Simulation summary

PBEsol run on a single Ag adatom at an A step (with a square microfacet) of Ti(0001) finished: adatom energy at the step bottom relative to the terrace = -0.348 eV
PBEsol run on isolated Pd adatom at the A step of stepped Re(0001) (square microfacet) finished: adatom energy at the step bottom relative to the terrace = -1.019 eV
RPBE run on one Mg adatom at the triangular-microfaceted B step of the Au(111) surface finished: adatom energy at the step bottom relative to the terrace = -0.496 eV
r2SCAN+rVV10 run on one Rh adatom at the triangular-microfaceted B step of the Pt(111) surface (remark: functionals disagree on its spin; the slab's magnetism may be an artefact) finished: adatom energy at the step bottom relative to the terrace = -0.914 eV
r2SCAN+rVV10 run on isolated Zr adatom at the A step of stepped Pd(111) (square microfacet) (remark: the adatom is metastable, as it's lower once it enters or rearranges the surface; the program warned about an electronic state; the slab's magnetism may be an artefact) finished: adatom energy at the step bottom relative to the terrace = -1.385 eV
r2SCAN+rVV10 run on one Ta adatom at the triangular-microfaceted B step of the Al(111) surface (remark: the adatom is metastable, as it's lower once it enters or rearranges the surface; the adatom is partly embedded, or the surface buckles under it) finished: adatom energy at the step bottom relative to the terrace = -1.712 eV
PBEsol run on isolated Hf adatom at the A step of stepped Os(0001) (square microfacet) finished: adatom energy at the step bottom relative to the terrace = -1.491 eV